Calculated properties

Task: estimate the r2SCAN+rVV10 result for the gallium selenide GaSe₂ (space group P1̄).
Answer: mean electron effective mass 0.31 m_e

Q: What does r2SCAN meta-GGA give for Mn2ZnN (space group Cmcm)?
A: The nearest neighbours (Mn–N) is 1.97 Å and the nearest neighbours (Mn–Zn) is 2.70 Å.

Q: What does r2SCAN meta-GGA give for Sc₆C₂S (space group P3̄1m)?
A: The colour CIELAB (L*) is 61, the colour CIELAB (a*) is 4, the colour CIELAB (b*) is 0.00 and the colour CIELAB (C*) is 4.

Task: estimate the r2SCAN meta-GGA result for AgScGeS3 (space group Pnma).
Answer: electrons per atom (filled shells, Ag 4d) 9.8, band centre from the valence band top (filled shells, Ag 4d) -3.69 eV, electrons per atom (filled shells, Sc 3d) 1.6, electrons per atom (filled shells, Ge 4s) 1.7, band centre from the valence band top (filled shells, Ge 4s) -7.38 eV and electrons per atom (filled shells, Ge 4p) 2.2